DFT results

* In₄AlN₄Sb (space group No. 160), (0001) biaxial strain, ε = -2%: PET-MAD-S 1.6 (machine-learned potential) energy relative to the unstrained cell 10.79 meV/atom, mean in-plane stress, positive in tension -5.012 GPa
* hanawaltite (Hg₇O₃Cl₂), (001) in-plane biaxial strain of +2%, no out-of-plane cell relaxation: DFT-LDA (remark: doubtful: it relaxed to a cell whose proportions differ from the given one's by over 8%) energy relative to the unstrained cell 6.824 meV/atom, mean in-plane stress, positive in tension 2.482 GPa
* brookite TiO2 (space group Pbca), +3.38% shear strain between [001] and [010]: r2SCAN meta-GGA energy relative to the unstrained cell 3.762 meV/atom, shear stress 3.290 GPa
* Mg₂ZrPbO₆ (space group No. 146), (0001) in-plane biaxial strain of +3%, no out-of-plane cell relaxation: DFT (PBEsol) energy relative to the unstrained cell 22.15 meV/atom, mean in-plane stress, positive in tension 9.849 GPa
* Ga₂PAs (space group No. 8), (010) in-plane biaxial strain of +3%, no out-of-plane cell relaxation: PET-OMat-S (machine-learned potential) energy relative to the unstrained cell 19.13 meV/atom, mean in-plane stress, positive in tension 4.296 GPa
* PbSnS2 (space group Amm2), -1% biaxial strain in the (001) plane: r²SCAN+rVV10 energy relative to the unstrained cell 2.048 meV/atom, mean in-plane stress, positive in tension -1.348 GPa
* Co₅Ga₄Al (space group No. 123), uniaxial [110] strain of -0.75%: DFT (PBEsol) energy relative to the unstrained cell 0.426 meV/atom, uniaxial stress, positive in tension -1.645 GPa
* Sn₅SSe₃Te (space group No. 107), +2% [001] uniaxial strain, lateral dimensions fixed: PET-OMAD-S (machine-learned potential) energy relative to the unstrained cell 2.492 meV/atom, uniaxial stress, positive in tension 1.384 GPa
* Ni5Al6 (space group Immm), +2% biaxial strain in the (001) plane: EAM (force field) energy relative to the unstrained cell 7.806 meV/atom, mean in-plane stress, positive in tension 4.837 GPa
* Cd₂Hg₃S₅ (space group No. 160), +2.4% [11̄00] uniaxial strain, lateral dimensions fixed: r2SCAN meta-GGA energy relative to the unstrained cell 3.659 meV/atom, uniaxial stress, positive in tension 2.045 GPa
* CdGeP₂ chalcopyrite, (001) biaxial strain, ε = +3%: r2SCAN meta-GGA energy relative to the unstrained cell 11.36 meV/atom, mean in-plane stress, positive in tension 2.639 GPa
* SiGe (space group No. 187), (101̄0) in-plane biaxial strain of +1.5%, no out-of-plane cell relaxation: GFN1-xTB (tight binding) energy relative to the unstrained cell 5.541 meV/atom, mean in-plane stress, positive in tension 2.436 GPa
* Ba₄Hf₃S₁₀ (space group No. 139), shear strain of +3.6% between the [100] and [001] directions: DFT (PBEsol) energy relative to the unstrained cell 2.609 meV/atom, shear stress 0.916 GPa
* Al₅Ga₃N₈ (space group No. 21), uniaxial [100] strain of +1.5%: PET-MAD-S 1.6 (machine-learned potential) energy relative to the unstrained cell 2.699 meV/atom, uniaxial stress, positive in tension 6.582 GPa
* tetragonal SrHfO₃ (space group No. 140), uniaxial [110] strain of -0.75%: r2SCAN meta-GGA energy relative to the unstrained cell 0.741 meV/atom, uniaxial stress, positive in tension -2.157 GPa
* GeSiO₄ (space group No. 109), (001) biaxial strain, ε = +1.5%: DFT (PBEsol) energy relative to the unstrained cell 4.861 meV/atom, mean in-plane stress, positive in tension 5.745 GPa
* MgCdZn4O6 (space group P3), +3% biaxial strain in the (0001) plane: MACE-MPA-0 (machine-learned potential) energy relative to the unstrained cell 11.90 meV/atom, mean in-plane stress, positive in tension 4.728 GPa
* Mg₃TiRh₄ (space group No. 123), uniaxial [001] strain of +1.2%: r2SCAN meta-GGA (remark: doubtful) energy relative to the unstrained cell 0.658 meV/atom
* MnCo₄In₃ (space group No. 166), (0001) in-plane biaxial strain of +1.5%, no out-of-plane cell relaxation: PET-OMat-S (machine-learned potential) energy relative to the unstrained cell 6.169 meV/atom, mean in-plane stress, positive in tension 4.409 GPa
* TaNbN₂ (space group No. 164), (112̄0) biaxial strain, ε = +1.5%: PET-OMat-S (machine-learned potential) energy relative to the unstrained cell 9.695 meV/atom, mean in-plane stress, positive in tension 9.263 GPa
* montroydite (HgO) (space group No. 62), (010) biaxial strain, ε = -2.4%: r²SCAN+D3(BJ) energy relative to the unstrained cell 9.085 meV/atom, mean in-plane stress, positive in tension -3.903 GPa
* Nb₂V₃Mo (space group No. 166), (0001) biaxial strain, ε = -1%: DFT (PBEsol) energy relative to the unstrained cell 2.634 meV/atom, mean in-plane stress, positive in tension -2.832 GPa
* Na₂Al₂As₃ (space group No. 14), (010) biaxial strain, ε = +2.4%: PET-MAD-S 1.6 (machine-learned potential) energy relative to the unstrained cell 5.993 meV/atom, mean in-plane stress, positive in tension 1.688 GPa
* MoSe2 (space group P21/m), -2.4% biaxial strain in the (001) plane: r²SCAN+D3(BJ) energy relative to the unstrained cell 16.68 meV/atom, mean in-plane stress, positive in tension -5.253 GPa